{"compound": "the reaction Mo(C6H6)2* → Mo(cyclo[CCHCHCHCHCH])(C6H6)* + H* on Mo(111)", "method": "r2SCAN+rVV10//rev-vdW-DF2", "remark": "the same calculation in rev-vdW-DF2 missed its lab check", "activation energy from the adsorbed reactant [eV]": 0.61, "Ea,app (from the gas-phase reactant) [eV]": -1.15}
{"compound": "breakdown of Rh(C2H4)2 already adsorbed on rhodium (211) into Rh(C2H4)* and C2H4*", "method": "r2SCAN+rVV10//rev-vdW-DF2", "remark": "the same calculation in rev-vdW-DF2 missed its lab check; a pose with a barely broken bond is lower; the barrier may be too low, as DFT didn't follow the whole path; an earlier saddle may be higher; the slab's lower magnetic state isn't used", "activation energy from the adsorbed reactant [eV]": 0.39}